DFT results

compound	system	method	remark	quadrupole coupling C_Q of ¹⁷O [MHz]
underdense amorphous InGaZnO4 of density 4.75 g/cm³	O atom (bonded to 1 Ga and 3 Zn at 1.90 to 2.07 Å), defect-free, melt-quenched sample 6	LAK on r²SCAN geometries	such values missed their lab check; a learned potential made the glass	-3.12
a-InZnO (In:Zn = 1:3)	O atom (bonded to 4 Zn at 1.93 to 2.04 Å), defect-free, melt-quenched sample 2	HSE06 on r²SCAN geometries	such values missed their lab check; a learned potential made the glass	-2.03